Calculated properties

We ran PBEsol on HfSi$_2$ in P6/mmm, No. 191 and found that its density is 8.122 g/cm³, its average nearest-neighbor distance ⟨d$_{NN}$⟩ is 2.512 angstrom, its lattice constant a is 4.029 angstrom, its unit-cell parameter c is 3.413 angstrom and its smallest separation between any hafnium atom and another atom is 2.885 angstrom. Experimentally, HfSi2 (orthorhombic, Cmcm) has a density of 8.03 g/cm³ (theoretical (X-ray) density).
We ran PBE on PdCo$_2$Fe$_3$ in P4/mmm, No. 123 and found that its density is 8.824 g/cm³, its average nearest-neighbor distance ⟨d$_{NN}$⟩ is 2.492 angstrom, its lattice constant a is 2.764 angstrom, its unit-cell parameter c is 9.650 angstrom and its mean Pd-site bond distance (CN = 12) is 2.715 angstrom.